With PBEsol, we obtain for Pd2AgAl [P4/mmm] a density of states within about 0.2 eV of the Fermi level of 0.285 states/eV per atom, a mean Fermi velocity of 8.629 10⁵ m/s, a shear modulus (Hill average) of 55.65 GPa, a Young's modulus (Hill average) of 149.5 GPa, an elastic constant C11 of 227.9 GPa and an elastic constant C12 of 109.5 GPa.

With WC, we obtain for A15 Nb3Ge [Pm-3n] a density of states within about 0.2 eV of the Fermi level of 1.415 states/eV per atom.

With TPSS, we obtain for TaNbTi2C2 [P3m1] a density of states within about 0.2 eV of the Fermi level of 0.944 states/eV per atom.

With LDA, we obtain for LaCoGa5 [P4/mmm] a density of states within about 0.2 eV of the Fermi level of 0.338 states/eV per atom.

With r2SCAN-L, we obtain for TiZr2Si2 [P4/mbm] (on the lattice of TiTa2Si2) a density of states within about 0.2 eV of the Fermi level of 0.880 states/eV per atom.

With HSE06, we obtain for InAlNSb [P2221] (remark: doubtful: it relaxed to a cell whose proportions differ from the given one's by over 8%) a density of states within about 0.2 eV of the Fermi level of 0.331 states/eV per atom.

With HSE06, we obtain for LuMo5 [P4/mmm] (-1% [100] uniaxial strain) a density of states within about 0.2 eV of the Fermi level of 0.621 states/eV per atom, an energy relative to the unstrained cell of 1.703 meV/atom and a uniaxial stress, positive in tension of -3.217 GPa.

Calculations on LiIrIn2 [Fm-3m] with MS2 yield a density of states within about 0.2 eV of the Fermi level of 0.359 states/eV per atom and a mean Fermi velocity of 9.072 10⁵ m/s.

With mBEEF, we obtain for CaAg5 [F-43m] a density of states within about 0.2 eV of the Fermi level of 0.404 states/eV per atom.

Calculations on La2TiTe [R-3m] with v2-sregTM (remark: not the ground state) yield a density of states within about 0.2 eV of the Fermi level of 1.139 states/eV per atom, a mean Fermi velocity of 1.817 10⁵ m/s, a spin polarisation near the Fermi level of 32.98 % and a largest spin moment on one atom of 1.339 μB.

Calculations on Rh2CoAl4 [R-3m] with PBEsol yield a density of states within about 0.2 eV of the Fermi level of 0.568 states/eV per atom, a shear modulus (Hill average) of 69.93 GPa, a Young's modulus (Hill average) of 184.0 GPa, an elastic constant C11 of 282.2 GPa, an elastic constant C12 of 118.7 GPa and an elastic constant C13 of 108.5 GPa.

Calculations on TaSe2 [R-3m] (-0.75% [11-20] uniaxial strain) with rev-vdW-DF2 yield a density of states within about 0.2 eV of the Fermi level of 0.555 states/eV per atom and a mean Fermi velocity of 4.875 10⁵ m/s.

Calculations on Zr2InN [P63/mmc] with r2SCAN+SOC yield a density of states within about 0.2 eV of the Fermi level of 0.403 states/eV per atom.

With r2SCAN+SOC, we obtain for Pt3Mg [Cmmm] a density of states within about 0.2 eV of the Fermi level of 0.647 states/eV per atom and a mean Fermi velocity of 5.075 10⁵ m/s.

Calculations on Y3PdAg2 [P4/mmm] with PBEsol yield a density of states within about 0.2 eV of the Fermi level of 0.720 states/eV per atom, a shear modulus (Hill average) of 30.72 GPa, a Young's modulus (Hill average) of 82.03 GPa, an elastic constant C11 of 116.3 GPa, an elastic constant C12 of 69.17 GPa and an elastic constant C13 of 64.95 GPa.

With AM05, we obtain for LaRu2BGe2 [P4/mmm] (remark: doubtful: the average over energy may be far from the value at the Fermi level itself, and can even change the other way) a density of states within about 0.2 eV of the Fermi level of 0.484 states/eV per atom.

Calculations on HfTaB4 [P6/mmm] (lattice parameters set to HfZrB4 values) with HSE06 yield a density of states within about 0.2 eV of the Fermi level of 0.201 states/eV per atom.

Calculations on LaNiGa [P4/nmm] with optB88-vdW yield a density of states within about 0.2 eV of the Fermi level of 0.729 states/eV per atom.

With r2SCAN+rVV10, we obtain for Sn4CdSeTe4 [R3m] (lattice parameters set to Sn4GeSeTe4 values) a density of states within about 0.2 eV of the Fermi level of 0.116 states/eV per atom.

Calculations on Ta2MoN3 [R32] (-1% [0001] uniaxial strain) with vdW-DF3-opt1 yield a density of states within about 0.2 eV of the Fermi level of 0.385 states/eV per atom, an energy relative to the unstrained cell of 2.283 meV/atom and a uniaxial stress, positive in tension of -6.786 GPa.

Calculations on NiPdAg4 [Pmmm] with PBEsol+SOC yield a density of states within about 0.2 eV of the Fermi level of 0.518 states/eV per atom.

With r2SCAN, we obtain for Ta4CoCuAl4 [Amm2] a density of states within about 0.2 eV of the Fermi level of 0.462 states/eV per atom, a spin polarisation near the Fermi level of 11.99 % and a largest spin moment on one atom of 1.448 μB.

With LDA, we obtain for LaTiZnGe2 [I-4m2] a density of states within about 0.2 eV of the Fermi level of 0.840 states/eV per atom and a largest spin moment on one atom of 0.000 μB.

Calculations on hexagonal Sb2Te (+1.5% (10-10) biaxial strain, out-of-plane dimension fixed) with r2SCAN+D4 yield a density of states within about 0.2 eV of the Fermi level of 0.061 states/eV per atom.

Calculations on WZr3Si3Ge [Pm] (on the lattice of WTi3Si3Ge) with HISS yield a density of states within about 0.2 eV of the Fermi level of 0.337 states/eV per atom.

With r2SCAN+SOC, we obtain for Y3GaN [Pm-3m] (+1.6% uniaxial strain along [001]) a density of states within about 0.2 eV of the Fermi level of 0.374 states/eV per atom, an energy relative to the unstrained cell of 3.036 meV/atom and a uniaxial stress, positive in tension of 2.805 GPa.

Calculations on CaAuZn2Si [I4mm] with r2SCAN+SOC yield a density of states within about 0.2 eV of the Fermi level of 0.292 states/eV per atom.

With LDA, we obtain for PbGe5 [P3m1] a density of states within about 0.2 eV of the Fermi level of 0.125 states/eV per atom, a shear modulus (Hill average) of 38.97 GPa, a Young's modulus (Hill average) of 96.34 GPa, an elastic constant C11 of 116.3 GPa, an elastic constant C12 of 36.70 GPa and an elastic constant C13 of 28.74 GPa.

With BEEF-vdW, we obtain for Y4AsS3 [I4/mmm] (lattice parameters set to Y4SbS3 values) a density of states within about 0.2 eV of the Fermi level of 0.453 states/eV per atom.

Calculations on HfSnSe4 [C2/m] with rVV10 yield a density of states within about 0.2 eV of the Fermi level of 0.316 states/eV per atom.

Calculations on Sc2RhSn [P4/mmm] with PBEsol yield a density of states within about 0.2 eV of the Fermi level of 0.542 states/eV per atom, a mean Fermi velocity of 4.061 10⁵ m/s, a shear modulus (Hill average) of 32.76 GPa, a Young's modulus (Hill average) of 88.56 GPa, an elastic constant C11 of 151.9 GPa and an elastic constant C12 of 59.35 GPa.

Calculations on YNiHgSn2 [I-4m2] with HSE06 yield a density of states within about 0.2 eV of the Fermi level of 0.203 states/eV per atom.